Computed values

Within r2SCAN+rVV10, MnFeS₂ (space group P4̄m2, no. 115) is found to have a N_V (300 K) of 7e+20 cm⁻³, a splitting between the top valence band and the next same-spin band of 0.83 eV and an energy offset to the valence-band maximum of the other spin channel of 0.70 eV.